First-principles data

Crystal & Symmetry & System & Method & Remark & m$_{e}$* [m₀] \\
\hline
BF$_{15}$O$_{3}$Te$_{3}$ & P6$_{3}$/m & -1.5% biaxial strain in the (0001) plane & PBEsol+D3(BJ) & - & 1.57 \\
cyclododecasulfur (sulphur) & - & at 3 GPa & rev-vdW-DF2 & - & 0.45 \\
CSe2 & Pbcn & - & PBEsol+D3 & doubtful & 1.41 \\
SrMoO4 & I41/amd & - & r2SCAN+rVV10 & - & 1.18 \\
actinium(III) oxide (Ac$_{2}$O$_{3}$) & P$\bar{3}$m1 & -1% biaxial strain in the (0001) plane & DFT-PBEsol & - & 0.31 \\
Hf$_{2}$S$_{4}$Se$_{6}$Sn$_{3}$ & P3m1 & +0.75% biaxial strain in the (0001) plane & r2SCAN+rVV10 & - & 0.55 \\
AsPSiZn & Cc & - & PBEsol+D3(BJ) & - & 0.33 \\
Cs$_{3}$O$_{2}$S$_{2}$V & Imm2 & - & DFT (r2SCAN) & doubtful & 2.42 \\
wurtzite aluminium phosphide & - & -2.25% biaxial strain in the (0001) plane, other dimensions held & GLLB-SC & doubtful & 0.39 \\
ordered Ga$_{0.6}$Al$_{0.4}$As & I$\bar{4}$m2 & - & DFT-PBEsol & - & 0.06 \\
C4H5ClN2O4 & P21/c & - & r2SCAN+rVV10 & doubtful & 6.59 \\
lithium tin iodide (Li$_{2}$SnI$_{4}$) & P$\bar{1}$ & P-1 order & DFT-PBEsol & - & 0.48 \\
tantalum vanadium nitride (Ta$_{3}$V$_{3}$N$_{10}$) & Amm2 & - & DFT-PBEsol & - & 0.48 \\
C$_{3}$H$_{6}$N$_{8}$ & P$\bar{1}$ & - & r2SCAN+D3(BJ)-ATM & doubtful & 4.20 \\
kyanite (Al2SiO5) & P-1 & -1.2% biaxial strain in the (100) plane & DFT (r2SCAN) & - & 0.42 \\
mercury zinc telluride (Hg$_{2}$Zn$_{5}$Te$_{7}$) & I$\bar{4}$m2 & - & vdW-DF-cx & - & 0.05 \\
C$_{12}$H$_{6}$N$_{2}$O$_{2}$S$_{2}$ & P2$_{1}$/c & at 6 GPa & rev-vdW-DF2 & doubtful & 1.40 \\
BaBrHO & P6$_{3}$mc & on the lattice of SrHOBr & hybrid DFT (HSE06) & doubtful & 0.78 \\
Ge$_{7}$PbSeTe$_{7}$ & Cm & - & DFT (r2SCAN) & - & 0.29 \\
C$_{14}$H$_{24}$Ge$_{2}$ & C2/m & - & r2SCAN+D3(BJ) & doubtful: the cell isn't fully relaxed & 2.33 \\
francium potassium bromide (Fr$_{3}$KBr$_{4}$) & Cmmm & +1.5% uniaxial strain along [010] & rSCAN & - & 0.36 \\
Cs$_{2}$FH$_{5}$Sn & I4mm & - & DFT-PBEsol & - & 0.56 \\
boron monoselenide (BSe) & R$\bar{3}$m & - & r2SCAN+D3(BJ) & - & 0.33 \\
CdGa$_{4}$P$_{4}$Se & R3m & - & DFT-PBEsol & - & 0.10 \\